Within r²SCAN, a Ni2PtZr2(100) slab (P4/mbm) (d_slab = 6.9 Å) is found to have a WF of 3.55 eV.
an AsAuSr(11-20) slab (P-6m2) (d_slab = 6.7 Å) was studied in r²SCAN, where its WF equals 3.90 eV.
a CaNiSb2(100) slab (P4/nmm) (d_slab = 6.5 Å) was studied in GGA-PBEsol, where its WF equals 3.71 eV.
Within vdW-DF-cx, an AgW6(10-11) slab (R-3) (d_slab = 7.8 Å) is found to have a WF of 4.01 eV.
a SnTa2(001) slab (I4/mmm) (d_slab = 9.0 Å) was studied in HSE06, where its WF equals 4.00 eV.
Within r2SCAN+rVV10, a Ge2OSc4(100) slab (I4/mmm) (d_slab = 4.1 Å) is found to have a WF of 3.12 eV.
Within LDA, a Ga2Mo2Ti(100) slab (P4/mbm) (d_slab = 16.7 Å) is found to have a WF of 4.57 eV.
a CaBe2Ge2-type As2CeNi2(100) slab (d_slab = 6.3 Å) was studied in optPBE-vdW, where its WF equals 4.16 eV.